{"compound": "ordered CdS₀.₈Se₀.₂", "space_group": "Imm2, No. 44", "method": "r2SCAN meta-GGA", "lowest Γ-point phonon frequency excluding acoustic modes (imaginary reported as negative) [1/cm]": 36.46, "lattice thermal conductivity at 300 K, averaged over x, y and z [W m⁻¹ K⁻¹]": 8.622, "directionally averaged lattice thermal conductivity at 300 K without isotope scattering [W m⁻¹ K⁻¹]": 8.853}
{"compound": "H", "space_group": "Pa3̄, No. 205", "system": "P = 4 GPa", "method": "PBEsol+D3", "lowest Γ-point phonon frequency excluding acoustic modes (imaginary reported as negative) [1/cm]": 118.0}
{"compound": "Cu₂LaMg", "space_group": "Fm3̄m, No. 225", "system": "+1.2% (111) biaxial strain", "method": "optB88-vdW", "lowest Γ-point phonon frequency excluding acoustic modes (imaginary reported as negative) [1/cm]": 49.34}
{"compound": "HgKCsF₆", "space_group": "P3m1, No. 156", "system": "with the lattice vectors of CsRbHgF₆", "method": "PET-MAD-S 1.6 (machine-learned potential)", "lowest Γ-point phonon frequency excluding acoustic modes (imaginary reported as negative) [1/cm]": 36.82}
{"compound": "AlCuSe₂", "space_group": "P3m1, No. 156", "method": "HSE06 hybrid DFT", "lowest Γ-point phonon frequency excluding acoustic modes (imaginary reported as negative) [1/cm]": 50.88}
{"compound": "Pb6CdSe7", "space_group": "I4/mmm", "method": "HSE06 hybrid DFT", "lowest Γ-point phonon frequency excluding acoustic modes (imaginary reported as negative) [1/cm]": -58.11}
{"compound": "HfRu2TiO8", "space_group": "Cmm2", "method": "GGA-PBEsol", "lowest Γ-point phonon frequency excluding acoustic modes (imaginary reported as negative) [1/cm]": 119.7}
{"compound": "Ca₂SrAs₂", "space_group": "P3̄m1, No. 164", "system": "-1.2% (0001) biaxial strain", "method": "r2SCAN+D3(BJ)-ATM", "lowest Γ-point phonon frequency excluding acoustic modes (imaginary reported as negative) [1/cm]": 99.86, "relative permittivity ε_r (electronic contribution, averaged over directions)": 6.414, "orientationally averaged refractive index in the long-wavelength limit": 2.533, "signed birefringence (n_ε − n_ω)": 0.074}
{"compound": "PtWZr₆", "space_group": "I4/mmm, No. 139", "system": "P = 4.5 GPa", "method": "HSE06 hybrid DFT", "lowest Γ-point phonon frequency excluding acoustic modes (imaginary reported as negative) [1/cm]": 110.6}
{"compound": "Ag₂CuSr₃As₃", "space_group": "R32, No. 155", "system": "P = 2 GPa", "method": "r2SCAN meta-GGA", "lowest Γ-point phonon frequency excluding acoustic modes (imaginary reported as negative) [1/cm]": 70.42}
{"compound": "ScZrNi4Ga2", "space_group": "P-6m2", "method": "GGA-PBEsol", "lowest Γ-point phonon frequency excluding acoustic modes (imaginary reported as negative) [1/cm]": 102.1, "phonon-limited basal-plane resistivity at 300 K [uOhm cm]": 22.86, "phonon contribution to the c-axis resistivity at 300 K [uOhm cm]": 41.85, "electron-phonon coupling constant λ": 0.447, "electron mean free path at 300 K [nm]": 4.299}
{"compound": "Y2Si2Se7", "space_group": "C2/m", "method": "r2SCAN meta-GGA", "lowest Γ-point phonon frequency excluding acoustic modes (imaginary reported as negative) [1/cm]": -125.1, "relative permittivity ε_r (electronic contribution, averaged over directions)": 6.915, "orientationally averaged refractive index in the long-wavelength limit": 2.630}
{"compound": "Al₃InN₃P", "space_group": "Amm2, No. 38", "method": "PET-OMat-S (machine-learned potential)", "lowest Γ-point phonon frequency excluding acoustic modes (imaginary reported as negative) [1/cm]": 95.94}
{"compound": "Cd₂RaSb₂", "space_group": "P3̄m1, No. 164", "method": "HSE06 hybrid DFT", "lowest Γ-point phonon frequency excluding acoustic modes (imaginary reported as negative) [1/cm]": 40.97}
{"compound": "In2Al2NP3", "space_group": "Pmm2", "system": "+3% uniaxial strain along [010], other dimensions held", "method": "r2SCAN meta-GGA", "lowest Γ-point phonon frequency excluding acoustic modes (imaginary reported as negative) [1/cm]": 72.84}
{"compound": "LaZr3", "space_group": "Pmm2", "method": "MACE-MPA-0 (machine-learned potential)", "lowest Γ-point phonon frequency excluding acoustic modes (imaginary reported as negative) [1/cm]": 43.50}
{"compound": "ordered In₀.₄Al₀.₆P₀.₄As₀.₆", "space_group": "R3m, No. 160", "method": "GFN1-xTB (tight binding)", "lowest Γ-point phonon frequency excluding acoustic modes (imaginary reported as negative) [1/cm]": 11.43}
{"compound": "CdIr₂Y₂", "space_group": "Immm, No. 71", "method": "PET-OMat-S (machine-learned potential)", "lowest Γ-point phonon frequency excluding acoustic modes (imaginary reported as negative) [1/cm]": 81.28}
{"compound": "BaZnAlSi2", "space_group": "I-4m2", "method": "GGA-PBEsol", "lowest Γ-point phonon frequency excluding acoustic modes (imaginary reported as negative) [1/cm]": 102.2, "phonon-limited basal-plane resistivity at 300 K [uOhm cm]": 40.08, "phonon contribution to the c-axis resistivity at 300 K [uOhm cm]": 37.83, "electron-phonon coupling constant λ": 0.830, "electron mean free path at 300 K [nm]": 5.144}
{"compound": "ordered Cd₀.₂₅Zn₀.₇₅WO₄", "space_group": "P2, No. 3", "system": "+2% (100) biaxial strain", "method": "GGA-PBEsol", "lowest Γ-point phonon frequency excluding acoustic modes (imaginary reported as negative) [1/cm]": 59.63, "relative permittivity ε_r (electronic contribution, averaged over directions)": 5.233, "orientationally averaged refractive index in the long-wavelength limit": 2.288}
{"compound": "ordered Zr₂.₅Ti₀.₅Sn", "space_group": "I4/mmm, No. 139", "method": "r2SCAN meta-GGA", "lowest Γ-point phonon frequency excluding acoustic modes (imaginary reported as negative) [1/cm]": 44.03}
{"compound": "TaMoVCrC2", "space_group": "P4mm", "method": "HSEsol", "lowest Γ-point phonon frequency excluding acoustic modes (imaginary reported as negative) [1/cm]": 154.7}
{"compound": "TaZr₃N", "space_group": "Pm3̄m, No. 221", "method": "SG4", "lowest Γ-point phonon frequency excluding acoustic modes (imaginary reported as negative) [1/cm]": 132.7}
{"compound": "BaNiO3", "space_group": "P63mc", "method": "GGA-PBEsol", "lowest Γ-point phonon frequency excluding acoustic modes (imaginary reported as negative) [1/cm]": 40.78}